Calculated properties

## G-phase Al16Ni7Ti6(111) surface, non-spin-polarized
DFT-r2SCAN results
surface energy: 1.87 J/m²